ωB97M-V/SMD//B3LYP-D4 with no outer waters gives [Hf(HPO4)(OH)2(H2O)3](aq) (pentagonal bipyramidal, singlet, ligand bound by 2 phosphoryl O, protonated at phosphoryl O; ligand, in any protonation state: phosphate) a lowest Wiberg bond order from Hf to the ligand's phosphoryl O of 0.48, a highest Wiberg bond order from Hf to the ligand's phosphoryl O of 0.50, a minimum hafnium–hydroxide Wiberg bond index of 0.79, a maximum hafnium–hydroxide bond order (Wiberg) of 0.87, a lowest Hf–OH2 Wiberg bond index of 0.31 and a largest Hf–O(water) Wiberg bond index of 0.34.